| compound | space group | method | net magnetic moment [μB per atom] |
|---|---|---|---|
| rubidium scandium telluride (RbScTe$_2$) | P$\bar{3}$m1, no. 164 | r²SCAN+rVV10 | 0.00 |
| CuZrTi2S6 | R-3 | r²SCAN | 0.00 |